DFT results

1. DyPdZn (space group P-62m): r²SCAN hyperbolic window width 0.00 eV, absorptive part ε2 of the interband dielectric function averaged from 800 to 2500 nm 46
2. monoclinic AuSn3As (space group No. 12): r2SCAN+rVV10 hyperbolic window width 0.00 eV, absorptive part ε2 of the interband dielectric function averaged from 800 to 2500 nm 34
3. orthorhombic Y2ScAl2 (space group No. 71): r²SCAN hyperbolic window width 0.00 eV, absorptive part ε2 of the interband dielectric function averaged from 800 to 2500 nm 34
4. orthorhombic BaPdSi2 (space group No. 63): r²SCAN hyperbolic window width 0.00 eV, absorptive part ε2 of the interband dielectric function averaged from 800 to 2500 nm 22
5. rhombohedral Ag12ZnAl6 (space group No. 148): r²SCAN hyperbolic window width 0.00 eV, absorptive part ε2 of the interband dielectric function averaged from 800 to 2500 nm 55
6. orthorhombic BaCaAgAu (space group No. 38): r²SCAN hyperbolic window width 0.00 eV, absorptive part ε2 of the interband dielectric function averaged from 800 to 2500 nm 26
7. tetragonal Ni5GaS (space group No. 123): r²SCAN hyperbolic window width 0.00 eV, absorptive part ε2 of the interband dielectric function averaged from 800 to 2500 nm 50
8. rhombohedral CaLaY2 (space group No. 166): r²SCAN hyperbolic window width 0.00 eV, absorptive part ε2 of the interband dielectric function averaged from 800 to 2500 nm 43